Computed values

ClF₃ on p(2×1)-O/W(110), 0.5 ML O in threefold hollows, coverage 0.88 per nm², reacted: split into Cl (on W) and 3 × F (on W), 3 Cl-F bonds opened by vdW-DF2 → shortest bond from adsorbate Cl to surface W 2.55 Å